First-principles data

[r2SCAN meta-GGA] Sc2TiO5 [Cmcm]: V/N = 12.5 Å^3/atom
[r2SCAN meta-GGA] Au3In2Sb [No. 63]: V/N = 22.8 Å^3/atom
[DFT (PBEsol)] Mn2Fe2Co [No. 166]: V/N = 10.1 Å^3/atom
[PET-OMat-S (machine-learned potential)] Nb2CrMo3 [No. 166]: V/N = 16.5 Å^3/atom
[DFT (PBEsol)] Cs3Cl2Br [No. 164]: V/N = 42.6 Å^3/atom
[DFT (PBEsol)] barium metavanadate [No. 14]: V/N = 13.2 Å^3/atom
[r2SCAN meta-GGA] Ba3Pd2Zn4 [No. 12]: V/N = 27.2 Å^3/atom
[DFT-LDA] LaCuAl3 [No. 42]: V/N = 18.7 Å^3/atom
[MACE-MPA-0 (machine-learned potential)] BaSr2Zr2PbO9 [No. 156]: V/N = 15.3 Å^3/atom
[DFT (PBEsol)] ordered Ti0.5Hf0.5Pd3 [No. 123]: V/N = 14.9 Å^3/atom
[SevenNet-0 (machine-learned potential)] CuSnZnMnSe4 [No. 5]: V/N = 25.6 Å^3/atom
[DFT (PBEsol)] Pb2HgSnTe4 [P2/m]: V/N = 31.0 Å^3/atom